Calculated properties

cubic AlAs(110)/rhombohedral RbHoSe2(10-11) by r²SCAN+rVV10 → work per unit area to separate the interface into two free surfaces 0.408 J/m^2, shortest nearest-neighbour distance across the interface 2.43 Å, interface dipole potential 1.97 eV